DFT results

GW (G0W0@r2SCAN) predicts that nitrogen on the oxygen site (N_O) (site 3 of 9) in K3Nb2O9Ta (space group Pm) (1 in 18) has a computed widest gap near the Fermi level of 0.973 eV and a computed gap between filled and empty levels of 0.973 eV.